Formula & Space group & System & Theory & Remark & Result \\
\hline
GaSb & - & Si–vacancy complex (SiSb–VSb) & HSE06 & Si_Sb–v_Sb can rearrange into a lower defect & metastable trap level E_t − E_v (1+/2+) 0.24 eV; metastable trap depth E_c − E_t (1+/2+) 0.52 eV; metastable trap level E_t − E_v (1−/0) 0.67 eV; metastable trap depth E_c − E_t (1−/0) 0.09 eV \\
CuGa(Te0.896S0.104)2 & No. 122 & random substitutional alloy & HSE06 & - & E_c(k) − E_VBM at zone-boundary k = (0.5, 0.5, 0) 1.57 eV; E_c(k) − E_VBM at zone-boundary k = (0, 0, 1) 1.79 eV \\
AgCd2AlS4 & I-42m & (101) surface, ending in half a plane of Ag over S & r2SCAN & - & energy of filled surface states above the top of the valence band 0.16 eV; mean of the two principal surface stresses (tension positive) -0.2 N/m \\
Ag2CuPS4 & No. 82 & neutral vacant S site (VS), in the sulfur-rich limit & r2SCAN & - & formation energy E_f 1.4 eV \\
m-HfO2 & - & C–Ca complex (CO–CaHf) & HSE06 & - & metastable trap level E_t − E_v (2+/3+) 1.86 eV; metastable trap depth E_c − E_t (2+/3+) 3.83 eV; metastable trap level E_t − E_v (2−/1−) 3.77 eV; metastable trap depth E_c − E_t (2−/1−) 1.92 eV; metastable trap level E_t − E_v (3−/2−) 3.73 eV; metastable trap depth E_c − E_t (3−/2−) 1.95 eV \\
Fe(SO4)2 & No. 12 & (112) face, O termination above O & r2SCAN+rVV10 & - & surface relaxation Δz of the outer O atoms (relative to the slab center, outward positive) 0.05 Å \\
AgCuZrTe3 & No. 12 & (100) face, Cu termination above Te, from the bulk band edges & r2SCAN+rVV10 & - & electron affinity χ 4.4 eV \\
HfGe2O6 & C2/c & (100) surface, ending in O over Hf, from the bulk band edges & r2SCAN & - & electron affinity χ 3.5 eV \\
α-BaAlF5 & - & (001) face, 2 F termination above Ba & r2SCAN & - & surface relaxation Δz of the outer F atoms (relative to the slab center, outward positive) 0.00 Å \\
Ba2Sn3O8 & C2/m & N on O's site, site 4i at 0.09 0 0.4, in the growth that favours it most & r2SCAN with HSE06 band edges & - & energy of defect formation with the Fermi level at the gap centre 3.09 eV \\
TlSn2Br5 & No. 140 & (001) face, half a plane of Sn2Br termination above 2 Br, from the bulk band edges & r2SCAN+rVV10 & - & electron affinity χ 3.4 eV \\
CuAuSn & No. 139 & (110) face, half a plane of Cu termination above AuSn & r2SCAN & - & workfunction 4.5 eV \\
Ta3Ru5B2 & No. 127 & (210) face, 2 Ru (out of Ru2B2) termination above Ta & r2SCAN & - & workfunction 4.4 eV \\
B3 BeS & - & migration of the S vacancy, ion charge: -2, path: the easiest & r2SCAN on a learned potential's paths & - & activation barrier for hopping 2.43 eV \\
Rb3Ti2Cl9 & No. 36 & (021) face, Rb2Cl6 termination above Ti, from the bulk band edges & r2SCAN+U+rVV10 & - & ionization potential 5.2 eV \\
Cu6GaO8 & No. 225 & (110) face, half a plane of O termination above half a plane of Cu, half a plane of O and Cu2GaO4 & r2SCAN & - & workfunction 5.4 eV \\